Simulation summary

strontium indium arsenide Sr₃In₂As₄ (space group No. 12) by DFT-PBEsol => volume 29.4 Å³/atom
Hf6Ta4AlGaC4 (space group Cm) by MACE-MPA-0 (machine-learned potential) => volume 16.2 Å³/atom